Simulation summary

When a complex of a N vacancy and a Si-for-B substitution in h-BN in P6$_{3}$/mmc (at the measured lattice, charge -1, spin 1/2, about C2 symmetry, nucleus: B with 2 N at 1.43 to 1.48 Å and 1 Si at 1.96 Å, 1.96 Å from the atom with the most spin, mean of 2 alike) is calculated with DD-PBE0 on HSE06 geometries, the ¹¹B isotropic HFCC is 26.4 MHz, the A$_{dip}$(¹¹B) (A∥ = A$_{iso}$ + 2A_dip) is 12.1 MHz, the C$_{Q}$(¹¹B) is 3.77 MHz and the Voronoi spin population of the atom is 0.157 electrons.